MgZn4S5 (space group R3m), +1.5% biaxial strain in the (0001) plane by PBEsol → mean electron effective mass 0.18 m_e
Ta3N5 (space group Cmcm) by PBEsol → mean electron effective mass 0.39 m_e
PbSnO3 (space group Amm2, #38) by GLLB-SC → mean electron effective mass 0.31 m_e
KLaZrTiO6 (space group P2/m) by PBE+U → mean electron effective mass 0.76 m_e
K2TaNbO6 (space group R3m, #160), biaxial ε_∥ = +3%, (0001) plane by PW91 → mean electron effective mass 1.39 m_e
ordered InSe0.5S0.5 (space group P-6m2, #187) by PBE+D3(BJ) → mean electron effective mass 0.10 m_e
Al3PAs2 (space group P3m1, #156) by PBE → mean electron effective mass 0.33 m_e
BaCaLuAsO6 (space group P4/nmm) by PBE → mean electron effective mass 0.39 m_e
BaSrHfTiO6 (space group F-43m, #216) by PBE → mean electron effective mass 0.66 m_e
GeS, 2D slab, strained -1.2% along both in-plane axes by r2SCAN (remark: doubtful) → mean electron effective mass 0.57 m_e
CsAgF2 (space group P4/mmm) by PBE → mean electron effective mass 0.46 m_e
Cd3ZnSeTe3 (space group R3m), at 1 GPa by LDA → mean electron effective mass 0.06 m_e
4H-SiC, uniaxial strain ε = +0.8% along [1-100] by PBEsol (remark: doubtful: the result may have an error that comes from the set-up or the analysis) → mean electron effective mass 0.35 m_e; vs experiment: unstrained SiC (4H, P63mc): electron mass 0.36 m_e (300 K)
Li6NbAsO8 (space group P2, #3), uniaxial strain ε = +3% along [010] by PBEsol → mean electron effective mass 1.38 m_e
CsLaO2 (space group P4mm) by LDA → mean electron effective mass 0.69 m_e
ordered Ga0.5Al0.5N (space group P3m1, #156), biaxial ε_∥ = +0.5%, (0001) plane by PBEsol → mean electron effective mass 0.23 m_e
SnGe2SiO8 (space group Pmmm, #47) by PBE → mean electron effective mass 0.22 m_e
Al2TaNbO8 (space group C2/m) by MS2 → mean electron effective mass 0.89 m_e
ZnCdPb4O6 (space group Cm, #8) by PBE → mean electron effective mass 0.91 m_e
PbGeO2 (space group Cm), at 8 GPa by GLLB-SC → mean electron effective mass 0.35 m_e
1T-HfSe2, +3% (0001) biaxial strain, out-of-plane dimension fixed by rev-vdW-DF2 → mean electron effective mass 0.56 m_e
GaAlO3 (space group R3c, #161), uniaxial strain ε = -3% along [0001] by PBEsol → mean electron effective mass 0.34 m_e
B2NP (space group P-6m2, #187) by GLLB-SC → mean electron effective mass 0.12 m_e
SnBrI, 2D slab, in the PbBrI lattice by PBE+D3(BJ) → mean electron effective mass 0.30 m_e
BaPb2As2O8 (space group P1, #1), biaxial ε_∥ = -1%, (010) plane by PBE → mean electron effective mass 0.52 m_e
ordered AlP0.5Sb0.5 (space group P3m1, #156) by LDA → mean electron effective mass 0.17 m_e
ScInO3 (space group R3c, #161), biaxial ε_∥ = -0.75%, (10-10) plane by PBEsol → mean electron effective mass 0.39 m_e
beta-Si3N4 (space group P63/m, #176) by SCAN → mean electron effective mass 0.49 m_e; vs experiment: Si3N4 (amorphous): electron mass 0.5 m_e (film, approximate value)
ordered SiS0.5Se1.5 (space group C2, #5) by PBEsol → mean electron effective mass 0.49 m_e
cubic double perovskite Ba2BiSbO6, biaxial ε_∥ = -1.2%, (001) plane by PBEsol+D3 → mean electron effective mass 0.29 m_e
Ba2TiZrO6 (space group P4/mmm, #123), uniaxial strain ε = +2% along [100] by PBEsol → mean electron effective mass 0.59 m_e
Pd3P2S8 (space group P-3m1), -1.5% uniaxial strain along [1-100] by PBE+D3(BJ) → mean electron effective mass 1.07 m_e